Formula, System, Theory, Bond distance of the new Cl–In bond in the final state [angstrom]
"fluorinated bixbyite In2O3(111), with 3.4 F per nm²", "ligand transfer F* + SiCl3(CH3) → Cl* + SiFCl2(CH3), which hands Cl to a top In atom (originally bonded to 3 O and 3 F), 1.78 nm² cell", r²SCAN+rVV10, 2.62